Simulation summary

We ran MS-B86bl on RhIn2S4 (Imma) and found that its D(E) averaged from about 0.4 eV below to about 0.4 eV above EF is 0.248 states/eV per atom.

We ran hybrid DFT (HSE06) on V2TiGa2 (P4/mbm) and found that its formation energy per atom is -0.25 eV per atom.

We ran DFT (r2SCAN) on a neutral Ti vacancy (next to 8 Ti) in Ti5Nb2Au (I4/mmm) (supercell size: 32 atoms) and found that its D(E) averaged from about 0.4 eV below to about 0.4 eV above EF is 1.338 states/eV per atom.

When the (11-20) surface of Y2CuAl3 (P3m1) (6.6 Å film) is calculated with DFT-PBEsol, the surface energy σ is 1.41 J/m2.

We ran HSE12 on a neutral C-on-N antisite in a sheet of CuC4N2H4Cl2 (supercell size: 26 atoms) and found that its VBM depth below vacuum is 7.29 eV.

We ran DFT-PBEsol on the (1 0 0) facet of Co3Si (Cmcm) (film thickness 9.3 Å) and found that its E_vac − EF is 4.87 eV.

When Ti2ZnN (P63/mmc) is calculated with r2SCAN+SOC, the D(E) averaged from about 0.4 eV below to about 0.4 eV above EF is 0.495 states/eV per atom.

When Cr at the Si position in ditantalum silicide (I4/mcm) (site fraction 1/8) is calculated with r2SCAN-L, the D(E) averaged from about 0.4 eV below to about 0.4 eV above EF is 0.636 states/eV per atom.

We ran PBEsol+D3(BJ) on the (001) surface of CaCu2In (Pmma) (21.5 Å film) (remark: doubtful: it includes the strain energy of another functional's geometry) and found that its surface energy σ is 1.17 J/m2.

We ran PET-OMat-S (machine-learned potential) on a neutral Pt vacancy (site 4 of 5) in WRhPt14 (P4/mmm) (pure-element reservoirs, 32-atom supercell) and found that its defect formation enthalpy ΔHf is 1.02 eV.

When W2MoReS8 (Imm2) is calculated with GFN1-xTB (tight binding), the D(E) averaged from about 0.4 eV below to about 0.4 eV above EF is 0.223 states/eV per atom.

We ran r2SCAN+SOC on the (1 1 0) facet of CaSn2S3 (I4/mmm) (film thickness 8.6 Å) and found that its VBM depth below vacuum is 3.95 eV.

When Cd4STe3 (Pmn21) is calculated with DFT-PBEsol, the formation energy per atom is -0.43 eV per atom.

We ran TPSS on CsNa2H3 (Immm) and found that its harmonic mean of the directional hole effective masses is 1.127 m₀.

When Ag at the Y position in β-yttrium pyrosilicate (C2/m) (site fraction 1/6) is calculated with DFT (r2SCAN), the theoretical largest spacing between adjacent energy levels near the Fermi level is 4.136 eV and the theoretical HOMO-LUMO energy gap ΔEHL is 0.930 eV.

When a neutral native Sr interstitial in SrCu2GeS4 (P3221) (pure-element reservoirs, 24-atom supercell) is calculated with hybrid DFT (HSE06) (remark: doubtful: it includes the strain energy of another functional's geometry), the defect formation enthalpy ΔHf is -0.25 eV.